Simulation summary

Ni5Ga2P (#55) | PBE | magnetic moment per atom: 0.00 μB per atom